Simulation summary

ordered InAs₀.₂₅P₀.₇₅ in No. 215, point defect Hᵢ
functional: r2SCAN+rVV10
remark: may include the filling of a band
binding energy of a single interstitial H atom: -1.59 eV

SiO₂ in No. 72, point defect Hᵢ
functional: r2SCAN
binding energy of a single interstitial H atom: -2.46 eV
ΔV_rel(H_i): 3.4 Å³
H-induced change in net cell magnetic moment (one atom added): 1 μ_B

SnAl₂ZnAs₄ in No. 82, point defect Hᵢ
functional: r2SCAN+rVV10
remark: may include the filling of a band
binding energy of a single interstitial H atom: -1.63 eV

MnLiP₃O₉ in No. 19, point defect Hᵢ
functional: r2SCAN
binding energy of a single interstitial H atom: -2.29 eV
ΔV_rel(H_i): 0.4 Å³
H-induced change in net cell magnetic moment (one atom added): 1 μ_B

Al₅MgLu₅SiO₁₈ in No. 2, point defect Hᵢ
functional: r2SCAN
binding energy of a single interstitial H atom: -3.30 eV
ΔV_rel(H_i): 5.0 Å³
H-induced change in net cell magnetic moment (one atom added): 1 μ_B

Ni₅Co₂₄ in No. 217, point defect Hᵢ
functional: r2SCAN
binding energy of a single interstitial H atom: -0.34 eV
ΔV_rel(H_i): 2.7 Å³

Cu₇Ni in No. 225, point defect Hᵢ
functional: r2SCAN
binding energy of a single interstitial H atom: -0.24 eV
ΔV_rel(H_i): 2.8 Å³
H-induced change in net cell magnetic moment (one atom added): 0.00 μ_B

Ni₆Si₂B in No. 189, point defect Hᵢ
functional: r2SCAN
binding energy of a single interstitial H atom: -0.53 eV
ΔV_rel(H_i): 3.2 Å³
H-induced change in net cell magnetic moment (one atom added): 0.00 μ_B

TbMg3 in Fm-3m, interstitial H
functional: r2SCAN
remark: 4f moments left out
binding energy of a single interstitial H atom: 0.21 eV
ΔV_rel(H_i): 0.8 Å³
H-induced change in net cell magnetic moment (one atom added): 0.00 μ_B

AlGaBeSiN₄ in No. 7, point defect Hᵢ
functional: r2SCAN
binding energy of a single interstitial H atom: -3.22 eV
ΔV_rel(H_i): 2.3 Å³
H-induced change in net cell magnetic moment (one atom added): 1 μ_B

ordered PdIn₀.₅Al₀.₅ in No. 123, point defect Hᵢ
functional: r2SCAN
binding energy of a single interstitial H atom: -0.80 eV
ΔV_rel(H_i): 5.6 Å³
H-induced change in net cell magnetic moment (one atom added): 0.00 μ_B

L12 AlFe₃ in No. 221, point defect Hᵢ
functional: r2SCAN
remark: in a cell of 8 atoms
binding energy of a single interstitial H atom: 0.04 eV
ΔV_rel(H_i): 2.2 Å³

TaTi₃N₄ in No. 221, point defect Hᵢ
functional: r2SCAN
binding energy of a single interstitial H atom: -2.12 eV
ΔV_rel(H_i): 4.4 Å³
H-induced change in net cell magnetic moment (one atom added): 0.00 μ_B

LaBa₃B₂₄ in No. 229, point defect Hᵢ
functional: r2SCAN
binding energy of a single interstitial H atom: -1.55 eV
ΔV_rel(H_i): 1.7 Å³
H-induced change in net cell magnetic moment (one atom added): 0.00 μ_B

Pd₃Hf₃Sb₄ in No. 220, point defect Hᵢ
functional: r2SCAN
binding energy of a single interstitial H atom: -1.21 eV
ΔV_rel(H_i): 4.8 Å³
H-induced change in net cell magnetic moment (one atom added): 0.00 μ_B

majindeite (Mo₃Mg₂O₈), point defect Hᵢ
functional: r2SCAN+U
binding energy of a single interstitial H atom: 0.09 eV
ΔV_rel(H_i): 4.0 Å³
H-induced change in net cell magnetic moment (one atom added): 1 μ_B

TaTi₄N₄ in No. 87, point defect Hᵢ
functional: r2SCAN
remark: in a cell of 18 atoms
binding energy of a single interstitial H atom: 0.48 eV
ΔV_rel(H_i): 0.2 Å³

Al₈GaAu₃ in No. 221, point defect Hᵢ
functional: r2SCAN
remark: sensitive to the k-mesh
binding energy of a single interstitial H atom: -1.13 eV

GaPt₃Ge₅ in No. 156, point defect Hᵢ
functional: r2SCAN
binding energy of a single interstitial H atom: -1.00 eV
ΔV_rel(H_i): 7.9 Å³
H-induced change in net cell magnetic moment (one atom added): 0.00 μ_B

W₃₅C₃₇ in No. 8, point defect Hᵢ
functional: LDA
binding energy of a single interstitial H atom: 1.32 eV
ΔV_rel(H_i): 0.2 Å³
H-induced change in net cell magnetic moment (one atom added): 0.00 μ_B

Mg2Zr in P-3m1, interstitial H
functional: r2SCAN
remark: in a cell of 18 atoms
binding energy of a single interstitial H atom: 0.66 eV
ΔV_rel(H_i): 3.2 Å³

W7Tc5Zn2Si22 in P4/mmm, interstitial H
functional: r2SCAN
binding energy of a single interstitial H atom: -1.42 eV
ΔV_rel(H_i): 3.7 Å³
H-induced change in net cell magnetic moment (one atom added): 0.00 μ_B

ordered AlSb₀.₅P₀.₅ in No. 122, point defect Hᵢ
functional: r2SCAN+rVV10
remark: may include the filling of a band
binding energy of a single interstitial H atom: -1.48 eV

Hg₂Pd₉Ca in No. 139, point defect Hᵢ
functional: r2SCAN
binding energy of a single interstitial H atom: 0.30 eV
ΔV_rel(H_i): 4.0 Å³
H-induced change in net cell magnetic moment (one atom added): 0.00 μ_B

rock-salt MgS, point defect Hᵢ
functional: r2SCAN
binding energy of a single interstitial H atom: -2.79 eV
ΔV_rel(H_i): 4.0 Å³
H-induced change in net cell magnetic moment (one atom added): 1 μ_B

GaVOs₂ in No. 225, point defect Hᵢ
functional: r2SCAN
binding energy of a single interstitial H atom: -1.27 eV
ΔV_rel(H_i): 3.4 Å³
H-induced change in net cell magnetic moment (one atom added): 0.85 μ_B

Zr₂₁La₆C₂₆ in No. 225, point defect Hᵢ
functional: r2SCAN
binding energy of a single interstitial H atom: 0.28 eV
ΔV_rel(H_i): 5.9 Å³
H-induced change in net cell magnetic moment (one atom added): 0.00 μ_B

Be₅Cu in No. 216, point defect Hᵢ
functional: MS2
remark: in a cell of 24 atoms
binding energy of a single interstitial H atom: -1.18 eV
ΔV_rel(H_i): 3.9 Å³

Al₇Cu₁₆LaCa₅ in No. 8, point defect Hᵢ
functional: r2SCAN
binding energy of a single interstitial H atom: 0.41 eV
ΔV_rel(H_i): 1.7 Å³
H-induced change in net cell magnetic moment (one atom added): 0.00 μ_B

Ta3Re in Immm, interstitial H
functional: r2SCAN
binding energy of a single interstitial H atom: 0.07 eV
ΔV_rel(H_i): 2.9 Å³
H-induced change in net cell magnetic moment (one atom added): 0.00 μ_B

rock-salt ScP in Fm-3m, interstitial H
functional: r2SCAN+rVV10
binding energy of a single interstitial H atom: -0.73 eV
ΔV_rel(H_i): 1.2 Å³
H-induced change in net cell magnetic moment (one atom added): 0.00 μ_B

half-Heusler CoHfSb, point defect Hᵢ
functional: r2SCAN
binding energy of a single interstitial H atom: -1.32 eV
ΔV_rel(H_i): 3.2 Å³
H-induced change in net cell magnetic moment (one atom added): 0.00 μ_B